Computed values

rhombohedral MnO (R-3m, #166), neutral Mn monovacancy (V_Mn), Mn-rich environment, 28 atoms per supercell by vdW-DF (remark: doubtful: it includes the strain energy of another functional's geometry) → defect formation enthalpy ΔH_f 0.45 eV
orthorhombic ordered In0.5Al0.5As (Ima2, #46), neutral Al monovacancy (V_Al) (site 2 of 2), 32-atom supercell, referenced to the pure elements by PBE+D3(BJ) (remark: doubtful: it includes the strain energy of another functional's geometry) → defect formation enthalpy ΔH_f 3.65 eV
orthorhombic In3AlNP3 (Amm2, #38), neutral In monovacancy (V_In) (next to 1 N), 32-atom supercell, referenced to the pure elements by PET-OMat-S (machine-learned potential) → defect formation enthalpy ΔH_f 4.07 eV
TaMoN2 (P-3m1), neutral N vacancy, 36-atom cell, from the pure elements by DFT-PBE (remark: doubtful: it includes the strain energy of another functional's geometry) → defect formation enthalpy ΔH_f 2.61 eV